r2SCAN meta-GGA predicts that the (001) surface of CaSeO4 (space group Pbcn) has an E_surf of 0.20 J/m^2.
r2SCAN meta-GGA gives the (123) surface of Y9U5O28 (space group P-1) an E_surf of 1.00 J/m^2.
r2SCAN meta-GGA predicts that FeCo3Al2(10-12) surface (space group P-3m1) has an E_surf of 2.39 J/m^2.
r²SCAN+rVV10 gives TiGeTe6(2 0 1) surface (space group C2/m) an E_surf of 0.22 J/m^2.
r2SCAN meta-GGA predicts that CaTa2N3(11-20) surface (space group P63/mcm) has an E_surf of 1.85 J/m^2.
r²SCAN+U gives SrCa3O4(1 0 1) surface (space group C2/m) an E_surf of 0.72 J/m^2.
r2SCAN meta-GGA predicts that Ag2CdSiS4(0 0 1) surface (space group I-42m) (remark: may be polar) has an E_surf of 1.13 J/m^2.
r2SCAN meta-GGA predicts that Rh4ZnSi2(1 1 3) surface (space group P4/mmm) has an E_surf of 2.06 J/m^2.
r2SCAN meta-GGA gives NaLaScSbO6(1 0 -1) surface (space group Pc) an E_surf of 1.41 J/m^2.
r2SCAN meta-GGA gives the (010) surface of CaAg3Ga2 (space group Cmmm) an E_surf of 0.93 J/m^2.
r2SCAN meta-GGA predicts that ZnIn5O8(1 1 1) surface (space group F-43m) has an E_surf of 0.68 J/m^2.
r2SCAN meta-GGA predicts that the (221) surface of VFe (space group Pm-3m) has an E_surf of 2.73 J/m^2.
r2SCAN meta-GGA predicts that YPd3S4(1 1 0) surface (space group Pm-3n) has an E_surf of 0.89 J/m^2.
r2SCAN meta-GGA gives Sc6Ni2N(0 1 1) surface (space group P21/c) (spin polarisation off) an E_surf of 1.52 J/m^2.
r²SCAN+rVV10 gives Ca2AsBr(10-17) surface (space group R-3m) an E_surf of 0.57 J/m^2.
r2SCAN meta-GGA predicts that Li7NbO6(-1 1 1) surface (space group P1) has an E_surf of 0.98 J/m^2.
r2SCAN meta-GGA predicts that the (031) surface of InGaO2 (space group Ima2) (remark: perhaps lowered by a distortion) has an E_surf of 0.53 J/m^2.
r2SCAN meta-GGA gives Ta3Sb(1 0 0) surface (space group Pm-3n) an E_surf of 2.36 J/m^2.
r2SCAN meta-GGA predicts that Sc4Pd2In5(1 0 -3) surface (space group P2/m) has an E_surf of 1.16 J/m^2.
r2SCAN meta-GGA gives the (110) surface of Cu2MgSiS4 (space group Pmn21) an E_surf of 0.39 J/m^2.
r2SCAN meta-GGA gives Ta3NbC4(0 1 0) surface (space group Cmmm) an E_surf of 1.61 J/m^2.
r2SCAN meta-GGA gives the (102) surface of CuAlTe2 (space group I-42d) an E_surf of 0.45 J/m^2.
r2SCAN meta-GGA gives the (110) surface of Zr3Zn2O (space group P4132) an E_surf of 1.69 J/m^2.
r2SCAN meta-GGA predicts that the (123) surface of Ag2ZnGeTe4 (space group I-4) (remark: may be polar) has an E_surf of 0.37 J/m^2.
r²SCAN+U predicts that the (101) surface of LiScGeO4 (space group Pnma) has an E_surf of 1.09 J/m^2.
r2SCAN meta-GGA gives MgBeSn2P4(1 2 1) surface (space group I-4) an E_surf of 0.87 J/m^2.
r2SCAN meta-GGA gives cubic Laves phase GdAl2(1 1 1) surface an E_surf of 1.31 J/m^2.
GGA-PBEsol predicts that KCo4Sb12(3 1 0) surface (space group Im-3) (spin polarisation off) has an E_surf of 0.92 J/m^2.
r2SCAN meta-GGA predicts that Sc3Se3S(1 1 0) surface (space group I4132) has an E_surf of 0.65 J/m^2.
r2SCAN meta-GGA gives KLuO2(10-17) surface (space group R-3m) an E_surf of 0.79 J/m^2.
r2SCAN meta-GGA gives the (114) surface of PbZrO4 (space group I41/a) an E_surf of 1.03 J/m^2.
r²SCAN+rVV10 gives the (100) surface of NaLiTe (space group Pnma) an E_surf of 0.43 J/m^2.